First-principles data

| crystal | space group | case | theory | valence band maximum below the vacuum level [eV] |
|---|---|---|---|---|
| CdZn2SSe2 | P3m1 | (11-20) surface, 8.1 Å film | PBEsol+D3 | 5.79 |